When Ga2In2S3Te in No. 8 is calculated with SevenNet-0+D3(BJ) (machine-learned potential), the formation energy per atom is -0.55 eV per atom.